Calculated properties

compound	case	method	result
aqueous-phase [Cr(H₃SiO₄)(H₂O)₅]2+	octahedral, quartet, ligand bound by 1 O, protonated at O ×3; ligand, in any protonation state: silicate	B3LYP-D4/C-PCM with 12 explicit outer waters	mean bond length from Cr to the ligand's O 1.923 Å; mean bond length from Cr to water 2.018 Å; number of hydrogen bonds donated to the outer waters 10; number of hydrogen bonds accepted from the outer waters 3
[Cr(HO₂)₃(H₂O)₃] in water	octahedral, quartet, ligand bound by 3 O, protonated at O ×3; ligand, in any protonation state: peroxide	B3LYP-D4/C-PCM with 12 explicit outer waters	mean bond length from Cr to the ligand's O 1.943 Å; mean bond length from Cr to water 2.079 Å; number of hydrogen bonds donated to the outer waters 7; number of hydrogen bonds accepted from the outer waters 8
[CrO(O₂)₂(OH)]− in water	roughly pentagonal pyramidal, singlet, ligand bound by 4 O; ligand, in any protonation state: peroxide	B3LYP-D4/C-PCM with 12 explicit outer waters	mean bond length from Cr to the ligand's O 1.840 Å; mean bond length from Cr to oxo 1.544 Å; mean bond length from Cr to hydroxide 1.863 Å; number of hydrogen bonds donated to the outer waters 1; number of hydrogen bonds accepted from the outer waters 4
aqueous [CrO(O2)2(H2O)]	roughly pentagonal pyramidal, singlet, ligand bound by 4 O; ligand, in any protonation state: peroxide	B3LYP-D4/C-PCM with 12 explicit outer waters	mean bond length from Cr to the ligand's O 1.819 Å; mean bond length from Cr to oxo 1.540 Å; mean bond length from Cr to water 1.984 Å; number of hydrogen bonds donated to the outer waters 2; number of hydrogen bonds accepted from the outer waters 1